Relaxed structures from a DFT study of Si on Hf's site near the interface of amorphous HfO2 on amorphous In3GaZn2O8

They can include metastable forms and reference structures, such as a clean host or a free molecule. Learned potentials proposed many of the starting structures, and made any amorphous part.

A periodic cell (Ga20Hf79In60O320SiZn40, charge +1, net moment 1 μB), relaxed in HSE06:
520
Lattice="11 11 0 -11 11 0 0 0 26.6804" pbc="T T T"
O 4.377 5.76 0.291
In 1.736 9.216 0.27
O 4.346 16.801 0.335
In 1.731 20.241 0.253
O -5.924 11.02 0.503
O 5.04 11.03 0.538
O -7.508 8.299 0.716
O 3.51 8.273 0.696
Ga 0.83 15.071 0.745
Ga 0.835 4.064 0.753
O -0.493 5.377 0.919
In -1.36 12.824 0.934
O -0.49 16.389 0.9
In -1.345 1.803 0.956
O 0.435 7.755 1.11
Zn -5.908 12.873 1.099
Zn 5.051 12.881 1.123
O 0.423 18.771 1.088
O -3.953 5.307 1.429
Zn -4.088 7.386 1.417
Zn 6.904 7.391 1.407
O 7.442 9.662 1.441
O -3.951 16.298 1.39
O -3.566 9.699 1.473
O -2.14 18.344 1.504
O -2.133 7.363 1.568
In -1.39 9.408 1.793
In -1.385 20.387 1.778
O 0.613 2.573 1.913
O 1.955 5.061 1.95
O 0.698 10.195 1.892
In -9.077 11.935 1.908
In 1.897 11.931 1.907
O 0.594 13.577 1.892
O 0.702 21.207 1.885
In -6.127 9.525 1.95
In 4.842 9.519 1.961
O 1.936 16.063 1.966
In 3.673 6.517 2.067
In 3.662 17.537 2.113
Zn 7.209 11.402 2.279
In -2.099 16.282 2.343
In -2.092 5.268 2.362
Ga 0.749 6.448 2.409
Zn -3.772 11.415 2.353
O -7.423 13.146 2.429
O 3.544 13.146 2.445
Zn -5.053 15.137 2.418
Zn 5.933 15.131 2.424
Ga 0.735 17.463 2.392
O -1.755 11.426 2.481
O 9.23 11.399 2.481
O -4.537 13.291 2.504
O 6.452 13.282 2.505
O 5.388 7.623 2.739
O -1.817 3.203 2.781
O -5.612 7.631 2.759
O -1.819 14.226 2.776
O -7.885 10.408 2.912
O 3.1 10.402 2.921
Zn 3.031 3.817 3.259
O 2.14 7.359 3.251
Zn 3.019 14.822 3.275
O 2.113 18.369 3.26
O 4.614 5.041 3.421
O 4.606 16.039 3.437
O 5.757 10.704 3.545
O -5.242 10.708 3.564
O -0.516 16.998 3.643
O -0.504 5.991 3.66
In 1.52 9.241 3.696
In 1.525 20.262 3.693
O -0.756 9.111 3.889
Zn -6.808 11.841 3.859
Zn 4.185 11.835 3.856
O -0.758 20.091 3.876
In 0.001 3.325 4.015
Zn 7.76 13.434 3.968
Zn -3.229 13.468 3.973
In -0.005 14.361 4.006
O -3.104 5.636 4.248
O -3.11 16.639 4.237
O 0.637 1.264 4.331
O 0.639 12.305 4.328
In -1.071 11.13 4.528
In 9.915 11.104 4.53
O 1.847 3.997 4.737
In -5.249 6.583 4.665
In 5.747 6.585 4.654
In -1.782 7.399 4.67
In -1.783 18.394 4.686
O 1.839 15.005 4.76
O -3.742 8.102 4.887
O 7.257 8.105 4.872
O -3.007 11.691 4.939
O 7.986 11.673 4.949
In -4.391 9.941 5.339
In 6.599 9.94 5.329
O -7.561 12.293 5.521
O 3.442 12.311 5.518
O -1.208 3.667 5.648
O -1.204 14.702 5.65
O 3.809 6.907 5.683
O -9.183 9.308 5.749
O 1.811 9.285 5.748
O -3.941 14.112 5.686
O 7.049 14.095 5.682
O 3.803 17.912 5.682
Ga -2.92 4.651 5.852
Ga -2.918 15.673 5.859
In 2.579 5.255 6.212
In 2.571 16.271 6.228
O -6.28 9.702 6.35
O 4.705 9.713 6.333
In -9.501 12.067 6.272
In 1.498 12.134 6.271
O -4.703 5.511 6.354
O -4.692 16.531 6.35
Ga -7.68 8.471 6.529
Ga 3.319 8.466 6.524
O -0.377 11.036 6.544
O 10.609 10.994 6.546
O -1.125 7.916 6.557
O -1.122 18.897 6.574
Ga -6.76 11.403 6.933
Ga 4.227 11.407 6.93
In -3.387 12.443 6.947
In 7.592 12.427 6.949
Zn -5.502 14.609 6.88
Zn 5.486 14.601 6.881
Zn 0.281 9.175 6.982
Zn 0.293 20.144 6.998
O -3.575 10.38 7.212
O 7.394 10.367 7.217
O -5.448 12.582 7.398
O 5.534 12.581 7.419
O 3.821 4.268 7.491
O -2.207 5.29 7.457
O 0.999 5.484 7.482
O 3.807 15.265 7.499
O -2.211 16.3 7.478
O 0.997 16.5 7.507
In -0.45 3.945 7.67
In -0.454 14.971 7.684
O 0.815 2.214 7.927
Ga -1.87 7.021 7.937
O -8.281 11.265 7.934
O 2.703 11.298 7.931
O 0.821 13.25 7.951
Ga -1.875 18.032 7.972
O -1.96 2.289 8.088
O -1.943 13.319 8.085
Zn -4.659 6.038 8.178
Zn -4.664 17.07 8.169
O 2.787 8.117 8.26
O 2.766 19.1 8.255
In -0.725 11.588 8.588
In 10.268 11.556 8.582
O -3.484 7.536 8.74
O 7.512 7.558 8.761
O -4.689 15.104 8.822
O 6.301 15.077 8.828
O 0.444 9.773 8.876
O 0.446 20.743 8.891
Zn 1.446 6.713 8.961
Zn 1.438 17.702 9.009
In -3.981 9.634 9.08
In 6.995 9.679 9.105
O -0.609 7.007 9.284
O -0.624 18.001 9.331
Zn -5.586 12.339 9.412
Zn 5.384 12.345 9.436
Zn -8.897 12.917 9.366
Zn 2.109 12.933 9.38
In 4.277 4.469 9.54
In -8.42 9.77 9.544
In 2.58 9.802 9.538
In 4.254 15.479 9.541
O -5.952 10.405 9.57
O 4.966 10.409 9.593
O -1.995 10.053 9.744
In -3.012 3.339 9.76
O -0.999 4.218 9.794
O -5.774 6.416 9.835
O 5.234 6.432 9.825
O 9.007 10.025 9.759
O 7.251 12.23 9.761
O -3.726 12.324 9.762
In -3.007 14.382 9.775
O -0.997 15.242 9.837
O -7.04 13.455 9.884
O 3.945 13.477 9.926
O 2.63 5.657 10.243
Ga -0.524 8.795 10.257
O 2.607 16.636 10.298
Ga -0.536 19.787 10.29
O -0.604 1.176 10.536
O -0.618 12.204 10.553
O 1.297 8.037 10.708
Ga -1.226 5.891 10.774
O -8.715 11.437 10.756
O 2.277 11.462 10.775
Ga -1.237 16.898 10.84
O 1.27 19.019 10.763
In -4.031 7.038 10.982
In 6.963 7.06 10.987
In 3.733 7.203 11.102
O 1.624 2.962 11.182
O -3.018 5.261 11.177
O -4.349 9.064 11.178
O 6.596 9.078 11.164
O -3.036 16.271 11.213
In 3.734 18.162 11.169
O -1.853 7.656 11.309
In -2.525 11.586 11.258
In 8.5 11.563 11.274
O 1.603 13.977 11.255
O -1.875 18.655 11.362
O -7.427 9.144 11.487
Ga -5.84 10.128 11.526
Ga 5.118 10.142 11.549
In -0.415 3.017 11.579
O 3.525 9.16 11.557
In -0.433 14.027 11.613
O -2.515 2.694 11.783
O -2.514 13.717 11.842
Zn -10.273 11.359 11.863
Zn 0.714 11.399 11.875
In -7.457 12.918 11.915
In 3.504 12.942 11.967
O 4.021 4.072 12.105
In 2.005 4.785 12.097
O -0.225 9.694 12.097
O -0.252 20.67 12.148
O -0.151 5.226 12.164
O -5.585 11.886 12.227
O 3.974 15.062 12.192
In 1.967 15.788 12.194
O 5.364 11.899 12.251
O -0.234 16.195 12.292
O 5.349 6.784 12.537
O -5.609 6.735 12.556
In 1.296 8.324 12.777
In 1.242 19.28 12.833
Zn -2.984 4.205 12.918
Zn -3.008 15.22 12.937
O 8.008 10.673 13.043
In -1.904 8.778 13.065
O -2.917 10.721 13.06
In -1.937 19.766 13.131
O -0.188 1.518 13.161
O 2.565 6.604 13.173
O -0.203 12.532 13.22
O 2.605 17.611 13.163
Ga 4.919 5.137 13.258
Ga 4.95 16.095 13.304
O -5.812 9.859 13.645
O -8.385 12.029 13.567
O 2.549 12.068 13.634
O 5.17 9.874 13.687
O 6.371 15.106 13.847
O -4.642 15.192 13.833
O 1.221 3.946 13.949
O -0.324 7.491 13.852
O -0.359 18.426 13.926
Zn -5.129 8.062 13.96
Zn 5.845 8.066 13.985
O -3.279 7.751 14.11
O 1.141 14.947 14.077
O -3.311 18.657 14.114
Hf -4.659 11.416 14.224
Hf 6.331 11.446 14.205
Zn -7.638 10.381 14.306
Zn 3.335 10.398 14.337
O -1.826 4.61 14.42
Hf -0.046 5.584 14.364
Hf -0.091 16.553 14.544
O -8.782 8.791 14.641
Zn -1.282 11.676 14.62
Hf 1.183 2.049 14.682
O 2.179 8.806 14.654
Zn 9.775 11.761 14.708
O -1.961 15.585 14.704
Hf 1.127 13.02 14.791
O 4.258 5.312 15.002
O 4.294 16.32 15.04
O -5.772 12.954 15.114
O 5.193 12.954 15.139
Hf 3.093 7.04 15.339
Hf 3.157 18.046 15.339
O -10.515 10.985 15.391
O -2.942 11.424 15.421
O 8.05 11.516 15.383
O 0.449 11.069 15.482
Zn -2.722 6.731 15.584
Zn -2.834 17.645 15.646
O -0.564 2.466 15.662
O -6.08 7.996 15.667
O 4.862 7.997 15.687
O -0.8 13.551 15.725
O 1.47 5.936 15.814
Hf 5.796 14.92 15.815
Hf -5.269 14.963 15.781
O 1.462 17.049 15.798
Si -1.989 14.592 16.083
O -5.175 10.746 16.151
O 5.849 10.787 16.17
O -8.541 13.387 16.226
O -3.453 13.861 16.228
O -1 5.961 16.252
O -7.875 10.726 16.267
O 3.112 10.702 16.3
O 2.47 13.348 16.262
Hf -1.75 3.885 16.441
O -4.062 5.474 16.407
O 7.462 13.849 16.428
O -1.009 17.188 16.419
O -4.268 16.541 16.491
Hf -9.631 9.775 16.664
Hf 1.344 9.762 16.719
Hf -6.665 12.208 16.833
Hf 4.316 12.205 16.867
O 7.586 8.019 17.037
O -3.338 7.956 17.085
Hf -5.17 8.948 17.201
Hf 5.774 9.019 17.182
O 2.469 7.865 17.272
Hf -3.175 11.897 17.347
Hf 7.787 11.953 17.325
O 2.566 18.863 17.271
O -0.198 8.296 17.394
O -6.382 14.426 17.359
O 4.564 14.456 17.38
O -1.965 15.519 17.449
O -0.129 19.362 17.375
O 0.153 4.132 17.592
Hf 0.636 6.407 17.64
O 0.499 15.264 17.576
O -1.479 10.685 17.674
O 9.469 10.707 17.652
Hf 0.812 17.488 17.727
Hf 2.038 3.327 17.911
Hf 2.239 14.413 17.933
O -1.745 2.099 18.244
O -2.342 4.683 18.224
O -5.04 12.302 18.257
O 5.951 12.305 18.316
O -1.826 13.033 18.334
Hf -1.925 19.814 18.281
Hf -3.898 6.04 18.37
O -5.658 7.404 18.444
Hf -1.936 8.822 18.366
Hf -4.131 17.195 18.372
O 5.292 7.436 18.462
O -6.467 9.914 18.531
O 4.484 9.935 18.535
O -3.747 10.072 18.508
O 7.217 10.057 18.52
O -9.704 10.706 18.464
O 1.318 10.672 18.51
O 2.186 5.207 18.7
O -7.631 12.871 18.665
O 3.411 12.854 18.715
O 2.391 16.304 18.794
O 0.912 13.183 19.041
O 0.906 2.156 19.121
Hf -0.505 0.579 19.222
Hf -0.783 14.686 19.178
Hf -0.501 11.595 19.256
O -4.928 15.753 19.301
O 6.008 15.806 19.331
Hf -0.925 3.692 19.435
Hf -7.344 8.158 19.388
Hf 3.571 8.208 19.431
Hf -5.761 13.966 19.435
O -0.274 16.889 19.427
O -2.63 18.146 19.391
O -0.295 5.895 19.514
O -2.628 7.207 19.52
Hf 5.276 13.998 19.488
O 1.524 18.719 19.692
O 1.514 7.758 19.789
O -0.967 9.515 20.022
Hf -5.062 10.734 20.045
Hf 5.919 10.714 20.048
O -0.98 20.479 19.964
Hf -8.493 11.674 20.085
Hf 2.519 11.696 20.121
O -2.3 15.483 20.375
O -4.172 13.364 20.465
O 6.858 13.436 20.533
Hf 1.55 5.795 20.637
O 3.654 6.578 20.631
O -1.144 1.954 20.7
O -2.267 4.503 20.733
O -8.268 9.71 20.717
O -6.471 12.051 20.706
O -1.128 13.015 20.68
Hf 1.58 16.795 20.657
O 2.729 9.74 20.773
O 4.544 12.051 20.76
O 3.664 17.682 20.773
O 5.077 9.048 20.903
O -5.883 9.08 20.913
O 0.509 4.009 21.033
O -10.354 11.183 20.988
O 0.65 11.225 21.015
O 0.504 15.034 20.951
Hf -1.656 17.267 21.022
O -6.707 14.696 21.109
Hf -1.674 6.341 21.155
Hf 0.71 9.104 21.226
O 4.327 14.713 21.171
Hf 0.719 20.069 21.166
O -3.628 10.642 21.384
O 7.345 10.619 21.389
O -8.677 12.923 21.71
O 2.317 12.967 21.717
O 0.131 17.973 21.821
O 0.13 6.982 21.898
Hf -3.373 14.461 21.857
Hf -3.48 3.495 22.02
O -2.883 18.56 22.022
Hf 0.344 2.155 22.075
O -2.927 7.602 22.117
Hf 0.321 13.198 22.066
Hf 4.431 5.483 22.201
O -4.538 16.163 22.296
Hf 4.426 16.507 22.272
O -4.563 5.212 22.405
O 2.296 5.645 22.523
O 2.278 16.607 22.549
Hf -7.069 9.13 22.584
Hf 3.929 9.142 22.616
Hf 8.258 9.471 22.625
Hf -6.804 13.154 22.633
Hf -2.76 9.517 22.671
Hf 4.171 13.159 22.678
O 1.992 8.563 22.834
O -0.743 9.398 22.81
O 1.986 19.553 22.791
O -0.728 20.387 22.774
O -2.09 16.241 22.887
O -2.126 5.344 23.082
O -6.786 11.037 23.099
O 4.21 11.043 23.13
O 4.838 7.354 23.236
O -4.739 13.37 23.156
O -2.037 13.59 23.222
O -2.076 2.604 23.28
O -6.146 7.388 23.298
O 6.216 13.356 23.267
O -6.914 15.048 23.611
O 0.619 0.681 23.707
O 0.603 11.699 23.713
O 4.068 15.053 23.665
Hf -3.687 17.529 23.707
O 0.444 3.253 23.815
Hf -3.714 6.59 23.82
Hf 1.373 6.861 23.822
O 0.462 14.285 23.801
Hf 1.385 17.868 23.813
O 7.33 8.584 24.209
O -2.351 10.908 24.238
O 8.637 10.872 24.222
O -3.684 8.65 24.278
O -7.759 12.845 24.549
Hf -1.271 15.236 24.521
Hf -1.264 4.213 24.563
Hf -3.434 12.706 24.598
O 3.23 12.825 24.577
Hf -0.46 10.262 24.701
Hf 7.57 12.675 24.661
Hf -0.46 21.242 24.667
O -7.234 9.212 24.836
O 3.806 9.188 24.83
O -0.039 5.909 24.916
O -4.843 11.212 24.904
O 6.16 11.172 24.942
O -0.018 16.904 24.883
O -5.219 5.808 25.021
O 2.848 6.296 25.025
O -5.18 16.8 24.954
O 2.843 17.326 25.035
O 0.61 8.508 25.24
Hf -6.848 11.127 25.244
Hf 1.18 12.924 25.238
O 0.619 19.504 25.223
Hf 1.187 1.898 25.251
Hf 4.146 11.11 25.274
O -2.483 17.166 25.331
O -2.967 14.511 25.401
O -2.953 3.489 25.473
O -2.555 6.231 25.486
Hf 3.851 4.32 25.58
Hf -6.479 7.413 25.599
Hf 4.547 7.371 25.554
Hf 3.862 15.358 25.628
Hf 7.337 9.866 26.041
Hf -3.684 9.93 26.078
O -0.128 0.557 26.176
O -0.392 3.105 26.207
O -1.679 9.165 26.226
O -0.126 11.592 26.192
O -0.412 14.137 26.177
O -1.673 20.129 26.185
O 2.168 3.51 26.273
Zn -4.216 4.671 26.309
O 2.169 14.523 26.278
Zn -4.242 15.653 26.276
Hf -0.942 18.102 26.333
Hf -0.953 7.114 26.369
O -5.731 14.185 26.394
O 6.089 8.287 26.516
O -8.599 11.301 26.491
O 2.391 11.264 26.497
O 5.266 14.216 26.452
O -4.93 8.322 26.562
O 7.992 11.94 26.605
O -3.023 11.984 26.581
